DFT results

Calculations on a Zn atom (with a share of the trapped electrons; neighbours O at 1.96, 1.99 and 2.02 Å; nearest metal Zn at 2.49 Å; 4.01 Å from the defect) at interstitial H (charge -1; as a hydroxyl; nearest metals Zn at 2.5 Å, Zn at 2.6 Å, Zn at 2.6 Å, In at 2.7 Å and In at 2.7 Å) in amorphous indium-zinc oxide (1:2 In:Zn) with HSE06 ΔSCF on r2SCAN geometries (remark: not checked against measurements; a learned potential made the glass; it may ionize in a larger cell; metals trap two of the electrons, and in HSE06 such forms are almost never as stable as charge +1; includes a lasting rearrangement of the glass; without the cell's charged background, about 0.2 eV higher per unit of positive charge) yield a Zn 2p core-level shift (CLS) from the mean Zn binding energy in the pristine film of -0.41 eV.